Task: estimate the mBJ result for Na2Ba2H3F3 (P-4m2).
Answer: m_e* 1.08 mₑ

Task: estimate the WC result for Zn2MgTe3 (No. 156).
Answer: m_e* 0.10 mₑ

Task: estimate the GLLB-SC result for hexagonal BN (uniaxial strain ∥ [0001]: +1%).
Answer: m_e* 0.69 mₑ

Q: What does RPBE give for ScLiBa2O4 (No. 123) ((001) biaxial strain, ε = -0.5%)?
A: The m_e* is 0.54 mₑ.

Q: What does rev-vdW-DF2 give for W2S3Te (No. 156) (uniaxial strain ∥ [1-100]: +0.5%)?
A: The m_e* is 0.44 mₑ.

Task: estimate the rSCAN result for Al2In3P2As3 (No. 160).
Answer: m_e* 0.09 mₑ

Q: What does GGA-PBEsol give for HfGeSi4O12 (No. 5)?
A: The m_e* is 0.63 mₑ.

Task: estimate the GGA-PBEsol result for Ge5SiN8 (No. 6) (uniaxial ε_[010] = +1%, ε_⊥ = 0).
Answer: m_e* 0.28 mₑ